First-principles data

Within one-shot HSE06 on r2SCAN+rVV10 orbitals and geometries, an unsupported monoclinic θ-Al2O3(001) film (C2/m, 6 cation layers) (indexing cell 11.8 × 2.9 × 5.6 Å, surface cell 2×1, HF coverage per face: 2 per 34 Å²) (remark: not checked against measurements; sensitive to the arrangement of H) is found to have an ionization energy shift with respect to the bare film (referenced to the bulk band edge, average of both faces) of 0.06 eV.